Task: estimate the r2SCAN meta-GGA result for monoclinic Sc8Si4S5 (space group C2/m, #12).
Answer: net magnetic moment μ 0.00 μ_B/atom

Task: estimate the r²SCAN+rVV10 result for trigonal Bi7Te5 (space group P-3m1, #164).
Answer: net magnetic moment μ 0.00 μ_B/atom

Q: What does r²SCAN+rVV10 give for La5AuTe4 (space group C2/m)?
A: The net magnetic moment μ is 0.00 μ_B/atom.

Q: What does r²SCAN+rVV10 give for tetragonal BaLa3Sb2 (space group P4/nmm, #129) (remark: the magnetic order is undecided)?
A: The net magnetic moment μ is 0.36 μ_B/atom.